First-principles data

Task: estimate the LAK on r2SCAN geometries result for an O atom (bonded to 1 In and 2 Ga; to 2 In and 1 Ga without the defect; 3.29 Å from the defect) at an O vacancy holding two H (charge +2; as one H on metal and a hydroxyl; the missing O was bonded to 2 In and 2 Ga; nearest metals Ga at 1.9 Å, Ga at 2.4 Å, In at 2.5 Å, In at 3.0 Å and In at 3.4 Å) in amorphous 2:3:1 indium-gallium-zinc oxide (remark: such values missed their lab check; a learned potential made the glass).
Answer: quadrupole coupling C_Q of ¹⁷O 4.39 MHz

Task: estimate the r²SCAN result for Cr migration by the interstitial mechanism in wurtzite BeO (space group P63mc) (path: the lowest for long-range travel within one plane, charge +3) (remark: a rival form or path lies close; not checked against measurements).
Answer: migration volume (positive if pressure raises the barrier) -0.6 Å³

Task: estimate the LAK with a full core hole on r2SCAN geometries result for an O atom (neighbours Ga at 1.88 Å (which has 4 O), In at 2.04 Å (4 O), In at 2.07 Å (5 O); 2.35 Å from the defect) at an O vacancy (charge +2; the missing O was bonded to 2 In and 1 Ga; nearest metals In at 2.1 Å, In at 2.5 Å, Ga at 2.6 Å, Ga at 3.2 Å and Zn at 3.6 Å) in low-density a-InGaZnO₄ (ρ = 5.53 g/cm³) (spectrum broadened by 1 eV, photon energies calibrated using the experimental ZnO peak) (remark: such values missed their lab check; a learned potential made the glass; includes a lasting rearrangement of the glass).
Answer: peak energy of the O K-edge absorption (5th of 5 peaks) 544.6 eV

Q: What does rev-vdW-DF2 give for the band of the symmetric C-H stretch of CH3 bonded to Ga (2 modes per cell) at the reacting site after the step O-SiMe3* + GaMe3 → O-GaMe2* + SiMe4 (earlier: SiMe3(NMe2) binds at O-H and loses NMe2 as HNMe2) on SiO₂(101) (α-cristobalite, 4.9 single silanols/nm²) (cell covering 1.6 square nanometres) (remark: the product may have lower forms)?
A: The mean length of the stretching bonds is 1.100 Å.

Task: estimate the PBE0-D3(BJ)//ωB97X-D3(BJ) result for the gas-phase protolysis BH2CH3 + H2 → BH3 + CH4 (remark: the same calculation in ωB97M-V missed its lab check on activation energies).
Answer: activation enthalpy at 298 K (from separated reactants, singlet path) 51.4 kJ/mol

Task: estimate the HSE06 on r2SCAN geometries result for an O atom (bonded to 1 Ga and 2 Zn; 2.84 Å from the defect) at an O vacancy holding two H (charge 0; as two H on metals; the missing O was bonded to 2 Ga and 1 Zn; nearest metals Ga at 1.8 Å, Ga at 1.9 Å, Zn at 2.4 Å, Zn at 2.6 Å and Ga at 3.4 Å) in non-crystalline Ga-Zn oxide of metal composition Ga:Zn = 1:1 (remark: such values missed their lab check; a learned potential made the glass; includes a lasting rearrangement of the glass; the sign means little, as η is near 1).
Answer: quadrupole coupling C_Q of ¹⁷O 4.52 MHz

Task: estimate the RPBE on rescaled r2SCAN geometries result for N trapped at a vacancy of Ti in TiSi2 (space group Cmcm) (N next to 3 Si and 1 Ti, including the vacancy's formation, N taken from NH3 with release of H2, removed Ti referred to the pure element) (remark: not checked against measurements).
Answer: solution energy (without zero-point energy) 3.93 eV and solution energy (with zero-point energy from r2SCAN) 3.54 eV

Task: estimate the HSE06 on r2SCAN geometries result for cleavage along the (111) plane of cubic GaAs (space group F-43m) (stepped fracture surface, in-plane cell vectors of 8.02 and 8.02 Å at 60° to each other) (remark: not checked against measurements; may depend on the slab's thickness; may be of another magnetic state).
Answer: relaxed work of separation (both faces together, for the lowest structure found in r2SCAN) 1.753 J/m²

Q: What does rev-vdW-DF2 give for the reaction CH2CHCH* + O* → CHCHCH* + OH* on Rh(100) (remark: this method missed its lab check; a lower path, on which other bonds change too, may exist)?
A: The activation barrier from the separately adsorbed reactants is 1.30 eV.

Q: What does PBEsol give for diffusion of the pair of substitutional Ru and a vacancy on Al sites along the Σ5 (310)[001] symmetric tilt grain boundary in CsCl-type RhAl (remark: not checked against measurements; not relaxed in its magnetic state)?
A: The segregation energy from the same defect in bulk RhAl (negative if bound) is -1.37 eV.

Q: What does optB86b-vdW on r2SCAN geometries give for the point defect Sn(Al) in cubic Mo₃Al (space group Pm-3n) (chemical potentials bounded by the elemental phases or spontaneous vacancy formation, competing compounds not considered) (remark: not checked against measurements)?
A: The solution energy (Mo-rich, Sn from bulk Sn) is 0.26 eV and the solution energy (Al-rich, Sn from bulk Sn) is 1.17 eV.

Q: What does r2SCAN ΔSCF on r2SCAN+rVV10 geometries give for a Si atom (bonded to 4 F, and to 2 O of the surface) of intact adsorbed SiF4 on hydroxylated m-ZrO₂(-111) at a bridging OH coverage of 4.5 nm⁻² (surface coverage 0.75 nm⁻²) (remark: not checked against measurements; a bond of the surface opens)?
A: The core-level Si 2p3/2 binding-energy shift (relative to Si bonded to 4 F in gaseous SiF4) is -3.91 eV, the initial-state part of the Si 2p3/2 shift (relative to Si bonded to 4 F in gaseous SiF4) is -1.60 eV and the final-state (screening) part of the Si 2p3/2 shift (relative to Si bonded to 4 F in gaseous SiF4) is -2.31 eV.

Q: What does PBEsol + Landauer transport give for W_Al substitution at the (112)[1-10] STGB in θ-CuAl₂ (1.21 solute atoms/nm²) (remark: the same calculation in r2SCAN missed its lab check on pure metals' clean boundaries; may include another fault beside the boundary; a lower structure may exist; may not be converged)?
A: The specific resistance added to the clean boundary's is 0.3 fΩ m², the specific resistance is 0.816 fΩ m², the mean electron reflection probability is 45.6 % and the Landauer conductance per area is 0.5590 ×10¹⁵ S/m².

Q: What does DD-PBE0 on HSE06 geometries give for the point defect Ir(Al) in wurtzite AlN (space group P6₃mc) (charge +1, spin 1/2, about C1 symmetry, nucleus: Al with 4 N at 1.87 to 1.92 Å, 3.17 Å from the atom with the most spin) (remark: the isotropic part lacks core polarization)?
A: The isotropic ²⁷Al hyperfine coupling a is 19.5 MHz and the axial ²⁷Al hyperfine coupling b (A∥ = a + 2b) is 1.27 MHz.

Q: What does LDA give for ZrSSe(Se-Zr-S)/SnS₂, halfway between AbC AcB and AbC BaC, ZrSSe on top and its atoms listed from the bottom (site order bottom to top, uppercase = anion, coherently strained layers) (remark: not checked against measurements)?
A: The energy relative to AbC AcB stacking is 7.91 meV per unit cell, the interlayer spacing between the facing atomic planes is 2.963 Å and the electrostatic potential step (vacuum above minus below) is 45.0 mV.

Q: What does ωB97M-V/SMD//B3LYP-D4 give for the first saddle point along the Si–O bond-breaking path for Si(OH)₂F-OSi(OH)₃ (SiO₂ cluster model) + H2O in the aqueous phase (2 further explicit waters, in pure water, associative path; at this point: Si-O forms)?
A: The Si-O Wiberg bond order (bond to the leaving group) is 0.70, the intrinsic atomic orbital charge on the central Si is 1.96 e, the intrinsic atomic orbital charge on the leaving O is -1.03 e and the Si-O Wiberg bond order (forming bond) is 0.22.